First-principles data

| Crystal | Case | Functional | Remark | Interaction energy (1.2 Å apart) [eV] | Interaction energy (1.3 Å apart) [eV] | Interaction energy (1.4 Å apart) [eV] | Interaction energy (1.5 Å apart) [eV] | Interaction energy (1.6 Å apart) [eV] | Interaction energy (1.8 Å apart) [eV] |
|---|---|---|---|---|---|---|---|---|---|
| Tl + Tl system (two neutral atoms in free space) | lowest electronic state found, relative to the separate atoms | scalar-relativistic MP2 | not checked against measurements; lacks spin-orbit coupling, which matters here | 177.2 | 116.4 | 75.66 | 49.03 | 31.64 | 12.76 |